1T-hafnium(IV) sulfide [P$\bar{3}$m1]
functional: rev-vdW-DF2
isotropic average of the lattice thermal conductivity tensor at 300 K: 12.45 W/(m·K)
in-plane (⊥ c) lattice thermal conductivity at 300 K: 17.03 W/(m·K)
c-axis κ$_{lat}$ at 300 K: 3.273 W/(m·K)
average lattice thermal conductivity of the isotopically pure crystal at 300 K: 12.53 W/(m·K)

CdO [F-43m]
functional: PET-OMat-S (machine-learned potential)
isotropic average of the lattice thermal conductivity tensor at 300 K: 20.94 W/(m·K)
average lattice thermal conductivity of the isotopically pure crystal at 300 K: 21.98 W/(m·K)

InTaO$_{4}$ (indium orthotantalate) [Pnc2]
functional: PET-MAD-S 1.6 (machine-learned potential)
isotropic average of the lattice thermal conductivity tensor at 300 K: 11.04 W/(m·K)
average lattice thermal conductivity of the isotopically pure crystal at 300 K: 11.04 W/(m·K)

B$_{6}$P (boron subphosphide) [R$\bar{3}$m]
functional: PET-MAD-S 1.6 (machine-learned potential)
isotropic average of the lattice thermal conductivity tensor at 300 K: 136.7 W/(m·K)
in-plane (⊥ c) lattice thermal conductivity at 300 K: 141.3 W/(m·K)
c-axis κ$_{lat}$ at 300 K: 127.4 W/(m·K)
average lattice thermal conductivity of the isotopically pure crystal at 300 K: 149.9 W/(m·K)
experimental value: thermal conductivity = 0.38 W/(cm K) (rhombohedral)

Sr$_{2}$SeTe [R$\bar{3}$m]
functional: PET-OMAD-S (machine-learned potential)
isotropic average of the lattice thermal conductivity tensor at 300 K: 6.554 W/(m·K)
in-plane (⊥ c) lattice thermal conductivity at 300 K: 6.202 W/(m·K)
c-axis κ$_{lat}$ at 300 K: 7.257 W/(m·K)
average lattice thermal conductivity of the isotopically pure crystal at 300 K: 6.761 W/(m·K)

SnSi$_{5}$ [I$\bar{4}$m2], uniaxial [110] strain of +2.4%
functional: PET-OMAD-S (machine-learned potential)
isotropic average of the lattice thermal conductivity tensor at 300 K: 30.37 W/(m·K)
in-plane (⊥ c) lattice thermal conductivity at 300 K: 36.56 W/(m·K)
average lattice thermal conductivity of the isotopically pure crystal at 300 K: 32.39 W/(m·K)

La2S3 [C2/c]
functional: PET-OMat-S+D3(BJ) (machine-learned potential)
isotropic average of the lattice thermal conductivity tensor at 300 K: 2.485 W/(m·K)
average lattice thermal conductivity of the isotopically pure crystal at 300 K: 2.490 W/(m·K)
experimental value: La2S3 (γ, Th3P4-defect structure, I-43d): thermal conductivity = 2.3 W/(m K)

AlGaIn2P4 [#25]
functional: PET-MAD-S 1.6 (machine-learned potential)
isotropic average of the lattice thermal conductivity tensor at 300 K: 28.40 W/(m·K)
average lattice thermal conductivity of the isotopically pure crystal at 300 K: 28.78 W/(m·K)

half-Heusler BiNiY [F$\bar{4}$3m]
functional: PET-MAD-S 1.6 (machine-learned potential)
isotropic average of the lattice thermal conductivity tensor at 300 K: 6.466 W/(m·K)
average lattice thermal conductivity of the isotopically pure crystal at 300 K: 6.526 W/(m·K)

h-BN [P63/mmc]
functional: r2SCAN+rVV10
remark: doubtful: two programs disagree under rev-vdW-DF2
isotropic average of the lattice thermal conductivity tensor at 300 K: 232.8 W/(m·K)
in-plane (⊥ c) lattice thermal conductivity at 300 K: 345.5 W/(m·K)
average lattice thermal conductivity of the isotopically pure crystal at 300 K: 289.9 W/(m·K)
experimental value: thermal conductivity = 60 W/(m K) (hexagonal, ceramic), thermal conductivity = 585 W/(m K) (hexagonal, in the basal plane, bulk, boron-10 isotopically enriched)

GeSiO$_{4}$ [Cmmm], +1% (001) biaxial strain
functional: PET-MAD-S 1.6 (machine-learned potential)
isotropic average of the lattice thermal conductivity tensor at 300 K: 44.02 W/(m·K)
average lattice thermal conductivity of the isotopically pure crystal at 300 K: 45.77 W/(m·K)

Zn$_{2}$CdO$_{3}$ [P6$_{3}$mc]
functional: PET-MAD-S 1.6 (machine-learned potential)
isotropic average of the lattice thermal conductivity tensor at 300 K: 13.63 W/(m·K)
in-plane (⊥ c) lattice thermal conductivity at 300 K: 15.49 W/(m·K)
c-axis κ$_{lat}$ at 300 K: 9.907 W/(m·K)
average lattice thermal conductivity of the isotopically pure crystal at 300 K: 14.49 W/(m·K)